DFT results

bis(1-dimethylamino-2-propoxo)nickel adsorbed on bare Cu(111), adsorbed without dissociation, 0.67/nm² by r2SCAN+rVV10 (remark: partly dissociated, with a bond stretched by over 18%) => shortest adsorbate–surface Ni–Cu distance 2.41 Å, shortest adsorbate–surface N–Cu distance 2.27 Å, shortest adsorbate–surface O–Cu distance 1.97 Å, maximum change in Ni–N bond length upon adsorption 1.887 Å, maximum change in Ni–O bond length upon adsorption 0.062 Å, maximum change in C–O bond length upon adsorption 0.026 Å